1. Co [P63/mmc], brittle cleavage on a (0001) plane containing an interstitial fluorine layer, 4.78 F per nm² or 1 per 4 primitive cells of the plane, neutral cell, cut between atomic planes 1.98 Å apart: RPBE on rescaled PBEsol geometries (remark: not checked against measurements) change in relaxed work of separation per F atom (bulk-to-surface segregation energy, negative if embrittling) -4.74 eV, relative change in relaxed W_sep vs. the pure crystal -91.1 %, Griffith work of fracture after relaxation (both fracture surfaces together) 0.339 J/m^2